Calculated properties

r2SCAN+rVV10 gives Au2TlBi2 (C2/m) a volume per atom of 26.9 Å³ per atom.
r2SCAN+U predicts that Ni7CoTa16O48 (#12) has a volume per atom of 11.3 Å³ per atom.
DFT (r2SCAN) gives chalcopyrite BeGeP2 a volume per atom of 17.5 Å³ per atom.
DFT (r2SCAN) gives Hf6Co7Al16 (#225) a volume per atom of 14.6 Å³ per atom.
DFT (r2SCAN) gives Bi31NiO32Se16 (P4mm) a volume per atom of 18.6 Å³ per atom.
r2SCAN+rVV10 gives Y4IrTe3 (Cmmm) a volume per atom of 28.3 Å³ per atom.
DFT (r2SCAN) predicts that LuIrCu (#74) has a volume per atom of 16.3 Å³ per atom.
r2SCAN+rVV10 predicts that GdHCl2 (#11) has a volume per atom of 20.7 Å³ per atom.